Calculated properties

Compound  Space group  System  Functional  Remark  Result
monoclinic zirconia  -  (Ta(Zr) + Sr(Zr)) complex, charge -2, spin 1/2, about C1 symmetry, nucleus: Zr with 7 O at 1.99 to 2.32 Å, 3.92 Å from the atom with the most spin  r2SCAN on HSE06 geometries  not checked against measurements  quadrupolar coupling constant of ⁹¹Zr -35.5 MHz
HZO (HfZrO4)  Pc, No. 7  (v(Hf) + W(Hf)) complex, polar orthorhombic phase, Hf and Zr in alternate (001) planes, charge -1, spin 1/2, about C1 symmetry, nucleus: Zr with 7 O at 2.01 to 2.28 Å, 2.15 Å from the atom with the most spin  r2SCAN on HSE06 geometries  this charge is never the stable one  quadrupolar coupling constant of ⁹¹Zr -16.9 MHz; Voronoi spin population of the atom -0.011 electrons